Simulation summary

Calculations on rhombohedral PdPt₃As₈ (No. 148) with GGA-PBEsol yield a density of 10.00 g/cm³, a mean distance to the nearest neighbour of 2.451 Å, a lattice constant a of 8.468 Å, a lattice constant c of 10.35 Å, a mean distance from Pt to its 6 nearest neighbours of 2.497 Å and a mean distance from Pd to its 6 nearest neighbours of 2.495 Å.

Calculations on rhombohedral BeCuAs (No. 166) (keeping the BeCuP lattice) with r²SCAN yield a mean distance to the nearest neighbour of 2.276 Å and a mean distance from the As site to its 8 nearest neighbours of 2.311 Å.

Calculations on trigonal CsK₂Cl₃ (No. 164) with GGA-PBEsol yield a formation energy of -1.98 eV/atom.

With GGA-PBEsol, we obtain for monoclinic KLa₂RuO₆ (No. 12) (remark: not the ground state) a hole mass (harmonic mean over directions) of 3.042 m_e and a largest spin moment on one atom of 1.658 μB.

With HSE, we obtain for HfTiAu2 (P4mm) a density of states within about 0.2 eV of the Fermi level of 0.401 states/eV per atom and a mean Fermi velocity of 5.502 10⁵ m/s.

With GGA-PBEsol, we obtain for trigonal Ge₃Sn (No. 164) (remark: without LO-TO splitting) a highest zone-center phonon of 268 cm-1.

With DFT-LDA, we obtain for tetragonal LaMn₂Al₂C (No. 123) a computed band gap of 0.00 eV.

Calculations on Ag2ZnSnS3Se (Cm) with r²SCAN yield a hole mass (harmonic mean over directions) of 0.286 m_e.

With GGA-PBEsol, we obtain for trigonal La₃TeS₂ (No. 164) a resistivity at 300 K of 29.6 μΩ cm.

With PET-OMAD-S (machine-learned potential), we obtain for Al5P4As (I-4m2) (-3.6% uniaxial strain along [100], other dimensions held) an energy relative to the unstrained cell of 12.73 meV/atom and a uniaxial stress, positive in tension of -5.492 GPa.

With PET-MAD-S 1.6 (machine-learned potential), we obtain for monoclinic HfO2 (P21/c) (-1.2% uniaxial strain along [100]) an energy relative to the unstrained cell of 1.235 meV/atom and a uniaxial stress, positive in tension of -2.783 GPa.

Calculations on tetragonal RhCo₅ (No. 123) (keeping the RhCu₅ lattice) with r²SCAN yield a magnetic moment of 1.74 μB/atom.

Calculations on tetragonal Cs₂GeCl₅I (No. 107) (+1.5% (110) biaxial strain, out-of-plane dimension fixed) with GGA-PBEsol yield a lowest optical phonon at the zone centre (negative if imaginary) of 29.63 cm⁻¹.

Calculations on MgCd3SeTe3 (P3m1) (-1.5% uniaxial strain along [11-20]) with GGA-PBEsol yield a lowest optical phonon at the zone centre (negative if imaginary) of 23.30 cm⁻¹.

Calculations on trigonal CsPbSbBr₆ (No. 149) with MACE-MPA-0 (machine-learned potential) yield a lowest optical phonon at the zone centre (negative if imaginary) of 13.34 cm⁻¹.

With PET-OMAD-S (machine-learned potential), we obtain for Zr4RuCu (Cmmm) (-0.5% biaxial strain in the (100) plane) a volume of 18.5 Å³/atom.

Calculations on trigonal Ba₂H₃I (No. 164) with AFQMC yield a cohesive energy of 3.075 eV/atom.

Calculations on cubic NbIrPb (No. 216) (keeping the NbIrSn lattice) with r²SCAN yield a computed smallest direct gap of 1.501 eV.

Calculations on cubic Cu₇Ge (No. 225) with GGA-PBEsol yield a lowest optical phonon at the zone centre (negative if imaginary) of 100.2 cm⁻¹, an electron-phonon coupling constant λ of 0.183 and an electrons' mean free path at 300 K of 20.69 nm.

Calculations on CsIBr6 (R-3m) (on the lattice of CsICl6) with HISS+SOC yield a computed band gap of 1.30 eV.

With HISS, we obtain for tetragonal BaAg₂SiSe₄ (No. 121) (remark: without LO-TO splitting) a highest zone-center phonon of 433 cm-1.

Calculations on LaZnAl (Imm2) (-2% biaxial strain in the (001) plane) with HSE yield a computed band gap of 0.00 eV.

With r2SCAN+D3(BJ), we obtain for trigonal CaMgVI₆ (No. 149) a volume of 35.8 Å³/atom.

Calculations on NaK2P (Fm-3m) with r²SCAN yield a formation energy of -0.22 eV/atom.

With r²SCAN, we obtain for tetragonal CoPd₂Ni (No. 123) (remark: doubtful: it relaxed to a cell whose proportions differ from the given one's by over 8%) a magnetic moment of 0.90 μB/atom.

Calculations on NaAgYInI6 (R3) (-1% biaxial strain in the (0001) plane) with GGA-PBEsol (remark: without LO-TO splitting) yield a highest zone-center phonon of 162 cm-1.

With GLLB-SC, we obtain for orthorhombic Zr₂TiPt₃GeSi₂ (No. 44) ([010]–[001] shear strain: +1.5%) a computed smallest direct gap of 1.761 eV.

With PET-OMAD-S+D3(BJ) (machine-learned potential), we obtain for triclinic HfSe₂Cl₂ (No. 2) a shear modulus (Hill average) of 19.41 GPa, a Young's modulus (Hill average) of 48.43 GPa and a Poisson's ratio (Hill average) of 0.248.

With SevenNet-0+D3(BJ) (machine-learned potential), we obtain for hexagonal RbGaGe (No. 194) a formation energy of -0.21 eV/atom.

With MACE-MPA-0 (machine-learned potential), we obtain for trigonal MgZn₇O₈ (No. 156) (ε_biax = +3% in the (0001) plane) a volume of 12.7 Å³/atom.

Calculations on Rb2PdF2Br2 (Pmm2) (on the lattice of Rb2PdF2Cl2) with r²SCAN yield a lowest optical phonon at the zone centre (negative if imaginary) of 54.23 cm⁻¹, a mean electronic relative permittivity of 2.913 and a long-wavelength refractive index (mean over directions) of 1.707.

Calculations on monoclinic Ga₂Al₄N₅As (No. 8) with HSE yield a density of states within about 0.4 eV of the Fermi level of 0.021 states/eV per atom.